Calculated properties

Crystal	System	Functional	Remark	Core-level C 1s binding-energy shift (relative to C bonded to 3 C and Hf in gaseous Hf(MeCp)2Me(OMe)) [eV]
SiO2(101) (α-cristobalite, single SiOH: 4.9 nm⁻²)	C atom (in C12H15HfO; bonded to 3 C and Hf; one of 2 alike) of the adsorbed product of the step O-Hf(MeCp)2(OMe)* + H2O → O-Hf(MeCp)2(OH)* + MeOH (earlier: Hf(MeCp)2Me(OMe) binds at O-H and loses Me as CH4), coverage 0.61 per nm²	PBEsol ΔSCF on r2SCAN+rVV10 geometries	not checked against measurements; the product may have lower forms	0.48